{"formula": "TiN(111), with a full layer of O in the places of the next N, and H on one O in three versus amorphous SiO2 with 4.1 OH per nm²", "case": "initial uptake of tricarbonyl(trimethylenemethane)ruthenium with no inhibitor, precursor at 10 Pa", "xc": "transition-state theory on optB88-vdW//r2SCAN+rVV10 (no better than guessing on published processes)", "remark": "r2SCAN+rVV10 missed its lab check on sticking probabilities; first steps on ideal surfaces, not a film's selectivity; one patch of a glass that a learned potential made; the limits are for a further step that takes 1 s or no time; the reference surface relaxed to a lower form; the slab has a lower form; this approach missed its lab check on selectivity; uptake on oxidised TiN may be too low", "lower bound on log10 of the oxidized TiN:SiO2 uptake-rate ratio at 250 °C": -6.6, "lower bound on log10 of the oxidized TiN:SiO2 uptake-rate ratio at 350 °C": -7.0, "log10 of the oxidized-TiN/SiO2 uptake rate ratio, upper limit, at 250 °C": -4.3, "log10 of the oxidized-TiN/SiO2 uptake rate ratio, upper limit, at 350 °C": -1.2}